With DFT (r2SCAN), we obtain for a monoclinic Co2Pd3Ni4(001) slab [No. 12] (d_slab = 22.0 Å) a density of states within about 0.2 eV of the Fermi level of 0.947 states/eV per atom, a spin polarisation near the Fermi level of -73.93 % and a largest spin moment on one atom of 2.250 μB.
With DFT-LDA, we obtain for orthorhombic Ba2PdO3 [No. 71] a density of states within about 0.2 eV of the Fermi level of 0.184 states/eV per atom.